Calculated properties

We ran DD-PBE0 on HSE06 geometries on Cl on O's site next to interstitial O in alpha-Al2O3 in R-3c (charge 0, spin 1/2, about C1 symmetry, nucleus: Al with 7 O at 1.86 to 2.17 Å, 1.86 Å from the atom with the most spin) (remark: this charge is never the stable one) and found that its ²⁷Al nuclear quadrupole coupling constant (NQCC) is 1.53 MHz and its atomic spin population (Voronoi partitioning) is -0.009 electrons. When an In atom (bonded to 5 O and 1 H; to 5 O without the defect; 1.85 Å from the defect) at interstitial H (charge -1; as H on metal; nearest metals Zn at 1.6 Å, In at 1.9 Å, In at 3.1 Å, In at 3.3 Å and Zn at 3.5 Å) in amorphous In-Ga-Zn oxide (In:Ga:Zn = 2:1:3) is calculated with HSE06 on r2SCAN geometries (remark: such values missed their lab check, which had only other elements; a learned potential made the glass; usually not the lowest form at this charge), the nuclear quadrupole interaction constant C_Q(¹¹⁵In) is -200 MHz. When Cr on Si's site in Ti5Si3 in P63/mcm is calculated with optB86b-vdW on r2SCAN geometries (remark: not checked against measurements), the defect formation energy of dissolved Cr, chemical potentials fixed by bulk Cr and bulk Si is 3.00 eV. We ran r2SCAN+rVV10 on the band of the twist of NH2 bonded to Ru and Si (mixed with the wag of NH2 bonded to Ru and Si; one mode per cell) at the reacting site after the step Ru(chd)(CO)3 → Ru(chd)(CO)2* + CO (chd = 1,3-cyclohexadiene) on (0001) face of beta-Si3N4 carrying 6.0 NH2 sites and 6.0 NH sites per nm² (in-plane cell area of 1.5 nm²) (remark: such values missed their lab check in r2SCAN+rVV10; the product may have lower forms) and found that its harmonic normal-mode frequency is 1020 cm-1.